compound & symmetry & case & functional & result \\
\hline
Mo6 Ti1 & Fmmm & - & PBEsol & density of states within about 0.2 eV of the Fermi level 0.724 states/eV per atom \\
C1 N2 Ru6 & P312 & - & PBE & density of states within about 0.2 eV of the Fermi level 0.931 states/eV per atom \\
Ni2In3 & P-3m1 & - & LDA & density of states within about 0.2 eV of the Fermi level 0.349 states/eV per atom \\
Nb2SiN & P4/mmm & +0.75% shear strain between [110] and [001] & TPSS & density of states within about 0.2 eV of the Fermi level 0.615 states/eV per atom; mean Fermi velocity 5.455 10⁵ m/s; energy relative to the unstrained cell 0.152 meV/atom; shear stress 0.461 GPa \\
Mg2 Sc1 Ta1 & Pmm2 & (001) in-plane biaxial strain of +2% & vdW-DF2 & density of states within about 0.2 eV of the Fermi level 0.888 states/eV per atom \\
β-strontium disilicide & I4_1/amd & (001) in-plane biaxial strain of +0.75% & LDA (VWN) & density of states within about 0.2 eV of the Fermi level 0.285 states/eV per atom \\
Co1 O1 Te1 Zn1 & P3m1 & - & PBEsol & density of states within about 0.2 eV of the Fermi level 0.716 states/eV per atom; mean Fermi velocity 2.938 10⁵ m/s; spin polarisation near the Fermi level -78.06 %; largest spin moment on one atom 2.161 μB \\
Ag1 S1 & F-43m & - & PBEsol & density of states within about 0.2 eV of the Fermi level 0.858 states/eV per atom; mean Fermi velocity 4.959 10⁵ m/s; shear modulus (Hill average) 4.72 GPa; Young's modulus (Hill average) 13.87 GPa; elastic constant C11 75.16 GPa; elastic constant C12 71.45 GPa \\